Simulation summary

[r2SCAN ΔSCF on r2SCAN+rVV10 geometries] pristine Ru(0001), surface Ru atom (bonded to H and 9 Ru; level with the adsorbate-free surface's top heavy atom; one of 2 alike) beside the adsorbed product of the step Et* → CH2=CH2* + H* (earlier: Et is adsorbed alone), coverage 0.99 per nm² (remark: the product may have lower forms): Ru 3d5/2 core-level binding energy (CLBE, Fermi-level reference, aligned to one measured peak) = 279.65 eV, E_B(Ru 3d5/2) − E_B(substrate Ru 3d5/2) = -0.34 eV, ΔBE_initial(Ru 3d5/2) vs. substrate peak = -0.27 eV, Ru 3d5/2 final-state shift vs. the substrate line = -0.07 eV
[r2SCAN-D4/SMD//B3LYP-D4 with no outer waters] binding of C2H2O4 to [MoO2(C2O4)(H2O)2] in water to give [MoO2(C2HO4)2(H2O)2], ligand, in any protonation state: oxalate (remark: not checked against measurements, and ωB97M-V/SMD's mean absolute error on binding constants is 8.1 log units): logarithm of the equilibrium constant (log_10 K) at 25 °C = -4.5